Simulation summary

Si: silicon with 1 As and 1 C added, and 3 Si removed, structure d05191 was studied in r²SCAN, where its E_rel (start = 0) equals -0.55 eV.
HfO2: polar orthorhombic HfO2 with 2 Si added, and 2 Hf and 1 O removed, in charge state +2, structure ab9f2a was studied in PBEsol, where its E_rel (start = 0) equals -0.64 eV.
Within PBEsol, GaN: GaN with 1 C, 1 Mg and 1 H added, and 1 Ga and 1 N removed, in charge state −1, structure ed9249 is found to have an E_rel (start = 0) of -1.74 eV.
Within r²SCAN, SiO2: α-quartz with 1 F and 2 H added, in charge state −1, structure 9722ab is found to have an E_rel (start = 0) of -1.66 eV.
Within r²SCAN, Al2O3: the α-Al2O3(0001) surface with 2 Al and 2 F added, and 1 O removed, structure ba6846 is found to have an E_rel (start = 0) of -0.43 eV.